Computed values

rhombohedral CdAl4As4Se (R3m, rhombohedral) by r2SCAN => net magnetic moment μ 0.0 μB per atom